First-principles data

Formula & Symmetry & System & Functional & net spin moment [Bohr magnetons per atom] \\
\hline
InNiO3 (indium nickel oxide) & No. 62 & (001)-oriented surface, 5.1 Å slab & HSE06 hybrid DFT & 0.2 \\
Fe3Co4 intermetallic & No. 69 & - & DFT (PBEsol) & 1.9 \\
NiCu3Al intermetallic & No. 8 & - & DFT (PBEsol) & 0.0 \\
VPd5 intermetallic & No. 65 & (010)-oriented surface, 11.4 Å slab & r2SCAN+rVV10 & 0.2 \\
rutile VO2 & P42/mnm & (110) surface, 12.8 Å film & DFT (PBEsol) & 0.3 \\
HfTiV2Se8 & C2/m & sheet, 1 layer & HSE06+D3(BJ) & 0.2 \\
TmIn3 & Pm-3m & - & DFT (PBEsol) & 0.3 \\
Fe4Ge (iron germanide) & - & thin film exposing the (110) face, thickness ≈ 9 Å, Co substituted for the outermost Fe & HSEsol & 2.1 \\